When a neutral Pd vacancy in LiPd2Tl (No. 139) is calculated with r2SCAN with the RPA's correction, the RPA-corrected palladium vacancy formation energy is 1.27 eV.